Simulation summary

Compound, Space group, System, Functional, E_strain [meV atom⁻¹], Average in-plane stress (tensile positive) [GPa]
BAs (boron monoarsenide), P6_3/mmc, (0001) plane strained biaxially by +3%, LDA, 42.58, 12.24
zinc blende aluminum monophosphide, -, (001) plane strained biaxially by +1%, r2SCAN, 1.728, 1.353